Simulation summary

r2SCAN meta-GGA run on Y3Ni8In (R3m) finished: Y 4d partial density of states at the Fermi level per eV per Y atom = 0.41, Ni 3d partial density of states at the Fermi level per eV per Ni atom = 0.68, In 5s partial density of states at the Fermi level per eV per In atom = 0.055, In 5p partial density of states at the Fermi level per eV per In atom = 0.55
r2SCAN meta-GGA run on ZrCrMn (Pm) finished: Zr 4d partial density of states at the Fermi level per eV per Zr atom = 0.77, Cr 3d partial density of states at the Fermi level per eV per Cr atom = 0.53, Mn 3d partial density of states at the Fermi level per eV per Mn atom = 0.38
r2SCAN meta-GGA run on SrCa2 (P4/nmm) finished: Sr 4d partial density of states at the Fermi level per eV per Sr atom = 1.02, Ca 3d partial density of states at the Fermi level per eV per Ca atom = 0.67
r2SCAN meta-GGA run on LuNiGa2 (Cmcm) finished: Lu 5d partial density of states at the Fermi level per eV per Lu atom = 0.49, Lu 4f partial density of states at the Fermi level per eV per Lu atom = 0.002, Ni 3d partial density of states at the Fermi level per eV per Ni atom = 0.29, Ga 4s partial density of states at the Fermi level per eV per Ga atom = 0.020, Ga 4p partial density of states at the Fermi level per eV per Ga atom = 0.21
r2SCAN meta-GGA run on La6YAl (P4/mmm) finished: La 5d partial density of states at the Fermi level per eV per La atom = 1.14, La 4f partial density of states at the Fermi level per eV per La atom = 0.12, Y 4d partial density of states at the Fermi level per eV per Y atom = 1.10, Al 3p partial density of states at the Fermi level per eV per Al atom = 0.42
r2SCAN meta-GGA run on La5Ag2 (C2/c) finished: La 5d partial density of states at the Fermi level per eV per La atom = 1.00, La 4f partial density of states at the Fermi level per eV per La atom = 0.11, Ag 4d partial density of states at the Fermi level per eV per Ag atom = 0.056
r2SCAN meta-GGA run on MnRhAs2 (Pmc21) finished: Mn 3d partial density of states at the Fermi level per eV per Mn atom = 0.46, Rh 4d partial density of states at the Fermi level per eV per Rh atom = 0.50, As 4s partial density of states at the Fermi level per eV per As atom = 0.044, As 4p partial density of states at the Fermi level per eV per As atom = 0.26
r2SCAN meta-GGA run on VCr5Ir6 (Immm) finished: V 3d partial density of states at the Fermi level per eV per V atom = 0.89, Cr 3d partial density of states at the Fermi level per eV per Cr atom = 0.91, Ir 5d partial density of states at the Fermi level per eV per Ir atom = 0.60
r2SCAN meta-GGA run on Ba11Sr3 (Immm) finished: Ba 5d partial density of states at the Fermi level per eV per Ba atom = 0.70, Sr 4d partial density of states at the Fermi level per eV per Sr atom = 0.49
r2SCAN meta-GGA run on NbVPt6 (P4/mmm) finished: Nb 4d partial density of states at the Fermi level per eV per Nb atom = 0.64, V 3d partial density of states at the Fermi level per eV per V atom = 1.23, Pt 5d partial density of states at the Fermi level per eV per Pt atom = 0.25
r2SCAN meta-GGA run on Hf4NiRu3 (Pmmm) finished: Hf 5d partial density of states at the Fermi level per eV per Hf atom = 0.28, Ni 3d partial density of states at the Fermi level per eV per Ni atom = 0.36, Ru 4d partial density of states at the Fermi level per eV per Ru atom = 0.15
r2SCAN meta-GGA run on Sc3Ni8Au (R3m) finished: Sc 3d partial density of states at the Fermi level per eV per Sc atom = 0.31, Ni 3d partial density of states at the Fermi level per eV per Ni atom = 0.72, Au 5d partial density of states at the Fermi level per eV per Au atom = 0.057